According to r2SCAN+rVV10, the reaction Sr-O + H2O → Sr-OH + H-O of one molecule with one Sr-O bond in non-crystalline SrTiO3 (at one 2.59 Å bond picked as typical, with the attacked Sr bonded to 7 O, and the leaving O to 1 Ti and 3 Sr at angles of 89°, 97° and 110° to the bond, at the transition state) (remark: a learned potential made the glass; other bonds change too; the attacked bond doesn't fully break) has a Bader charge of the attacked Sr of 1.62 e, a Bader charge of the leaving O of -1.32 e, a Bader charge of the molecule's O of -1.31 e and a Bader charge of the transferred H of 0.62 e.